Simulation summary

* MoRh (P2/m): HISS electronic DOS in a window of about ±0.2 eV centered on the Fermi energy 0.537 states/eV per atom
* Pb4STe3 (R3m): hybrid DFT (HSE06) calculated minimum direct band gap 1.571 eV
* CaIn2PbI3Br3 (P1): hybrid DFT (HSE06) E_form -1.15 eV/atom
* Cs2Y2S3Te (P3m1), ε_biax = -1.5% in the (0001) plane: SCAN calculated band gap E_g 1.07 eV